Computed values

| crystal | space group | theory | magnetic moment [μ_B/atom] |
|---|---|---|---|
| Sc6RhTe2 | P-62m | r2SCAN | 0.11 |
| monoclinic VSb2Se4 | C2/m, no. 12 | r2SCAN+rVV10 | 0.43 |
| K2MoO3(C2O4)·H2O | P21/c | r2SCAN+U+rVV10 | 0.00 |
| hexagonal MnN | P63/mmc, no. 194 | r2SCAN | 0.00 |
| orthorhombic VNi2Pt5 | Pbam, no. 55 | r2SCAN | 0.10 |
| Bi2Pd3O8 | C2/m | r2SCAN | 0.00 |
| tetragonal MnAu3Zn4 | I4/mmm, no. 139 | r2SCAN | 0.52 |
| Li4CeCu3F12 | Im-3 | r2SCAN+U | 0.15 |